| formula | symmetry | case | method | remark | result |
|---|---|---|---|---|---|
| splitting of Zn(C2H5)F* into co-products ZnF* and C2H5* on the (111) face of rhodium | - | - | optB88-vdW//rev-vdW-DF2 | the same calculation in rev-vdW-DF2 missed its lab check; the saddle is mainly another motion than the bond's breaking | E_a from the adsorbed reactant 0.28 eV; E_a,app (from the gas-phase reactant) -1.10 eV |
| Ru | P6_3/mmc | cleavage through a sheet of interstitial F in the (0001) plane, 3.95 F atoms/nm² (1 per 4 primitive in-plane cells), charge-neutral supercell, cleavage plane between atomic layers 2.13 Å apart, F in the crystal prior to cleavage | r²SCAN | - | net Bader charge of fluorine -0.70 e; shortest F-Ru interatomic distance 1.968 Å; sheet-normal dilatation 0.38 Å |
| diamond (C) | - | substitutional Cl, q = +2, 1 unpaired spin, defect density 1e20 cm⁻³, without phonon-carrier scattering | PBEsol (partly with r2SCAN force constants) + T-matrix and Boltzmann transport | the same calculation in r2SCAN missed its lab check on dopants that give free carriers; leaves out scattering by the defect's spin or reorientation; from a small supercell, whose images affect the defect strongly; the force constants are rough | lattice thermal conductivity at 300 K with a boundary scattering length of 20 nm 59.6 W/m-K; lattice thermal conductivity at 300 K with a boundary scattering length of 100 nm 141 W/m-K; lattice thermal conductivity at 300 K with a boundary scattering length of 1000 nm 232 W/m-K |
| the aqueous cleavage of the Si-H bond of Si(SiH3)3-H (a cluster model of silicon) by HF2⁻ | - | 3 further explicit waters, etchant at 1 mol/L, associative path | r2SCAN-D4/SMD//B3LYP-D4 | this method missed its lab check; the change with temperature is unreliable | log10(k_Eyring/s⁻¹) per bond at 80 °C with 1 mol/L etchant 0.5 |